Computed values

Formula; Symmetry; Case; Functional; Result
HfMoC₂; R3m; isolated O solute atom; r2SCAN meta-GGA; "ΔH_sol(O on C site) -2.62 eV; enthalpy of solution of O substituting for C at the solubility limit 2.10 eV; volume change per O atom substituting for C 0.9 Å³"
Sc₂AsTe; R3̄m; -; r2SCAN meta-GGA; formation energy from the elements -1.5 eV atom⁻¹
CaMgMo2O8; C2/m; -; HSE06 hybrid DFT; atomic volume 15 Å3/atom
(001) Cs₄Na₃CaSbTe₃ surface; C2/m; -; r2SCAN+rVV10; "ionization energy (IE) calculated with a semilocal XC functional 2.20 eV; semilocal EA 0.31 eV"
Ni₂₄Pt₇AuGe₃₀SiB; P1; -; r2SCAN meta-GGA; total magnetic moment per atom 0.0 Bohr magnetons per atom
La₃Mg₃HfTaO₁₂; P1; -; r2SCAN meta-GGA; "elongation of the Wulff shape 1.12; flatness of the Wulff construction 1.06; percentage of total facet area from the dominant form in the equilibrium morphology 13 %; Wulff shape sphericity Ψ 0.95"
ZnBeS₂; I4̄2d; -; r2SCAN meta-GGA; atomic volume 17 Å3/atom
Cu₂Al₄S₇; C2; Cu-site Ni (NiCu); the study of a defect (r2SCAN, against HSE06's band edges); ΔHf of the defect at EF = E_VBM + Eg/2 in its most favorable growth limit 0.35 eV
(010) AgReTe₄ surface; P2₁/c; -; r2SCAN+rVV10; vacuum work function 4.7 eV
Co2NbAl; I4/mmm; (101) surface; r2SCAN meta-GGA; vacuum work function 4.4 eV
(100) MgHf₂O₅ surface; Cmcm; -; r2SCAN meta-GGA; surface energy 1.1 J m-2
(0001) RbSc(CO₃)₂ surface; R3̄; -; r2SCAN meta-GGA; surface energy 0.3 J m-2
KZr₂S₃; P3̄m1; -; r2SCAN meta-GGA; atomic volume 21 Å3/atom
(111) ZrIr surface; Cmcm; -; r2SCAN meta-GGA; vacuum work function 4.2 eV
Si₅As₆O₂₅; P1̄; -; DD-r2SCANH with spin-orbit coupling; calculated energy band gap 7.0 eV
Ta3Ni4Pt2; I4/mmm; -; r2SCAN meta-GGA; DOS at the Fermi level 0.38 per eV per atom
GeSi₄As; R3̄m; -; r2SCAN+D4; incompressibility 88 GPa
RbCu₂TaTe₄; Ama2; -; r2SCAN+rVV10; "modulus of rigidity (G) 9 GPa; Young's modulus (Y) 25 GPa"
Cu2ZnSnS4; I-4; -; HSE06 hybrid DFT; "calculated minimum direct band gap 1.31 eV; calculated band-gap energy (incl. SOC) 1.31 eV"
Ni₃Ir₂Pt₂; R3̄m; -; r2SCAN meta-GGA; incompressibility 252 GPa
Y₂AlN; Cmcm; -; r2SCAN meta-GGA; formation energy from the elements -1.1 eV atom⁻¹
Ca3GeSe2S2; Cmc21; -; r2SCAN+rVV10; "shallow-donor binding energy in the hydrogenic effective-mass approximation 24.3 meV; orbit radius of a donor electron in the hydrogenic model 19.6 Å; static dielectric constant for point-charge screening 14.7"
Sc₃GeS₂; Immm; -; r2SCAN meta-GGA; atomic volume 19 Å3/atom
ScInAl2O6; P21/m; -; r2SCAN meta-GGA; atomic volume 10 Å3/atom
Zr3O3N2; C2; -; r2SCAN meta-GGA; total magnetic moment per atom 0.0 Bohr magnetons per atom
MoTe; P6₃/m; -; HSE06 hybrid DFT; calculated energy band gap 0.1 eV
(101) La₄O₄SeS₂ surface; Amm2; -; r2SCAN meta-GGA; surface energy 0.7 J m-2
(100) Cs₂K₂Sr₂Ti₃Ta₂O₁₄F₂ surface; Fmm2; -; r2SCAN+rVV10; surface energy 0.2 J m-2
Ca15Rh(O2)16; I4/mmm; -; PBE0; calculated energy band gap 4.0 eV
Tl2Ru2O7; Fd-3m; -; r2SCAN meta-GGA; calculated energy band gap 0.1 eV
HgZn2BeTe4; I-42m; -; G0W0 with spin-orbit coupling; calculated energy band gap 1.9 eV
(112) germanium disulfide surface; I4₁/acd; -; r2SCAN meta-GGA; surface energy 0.4 J m-2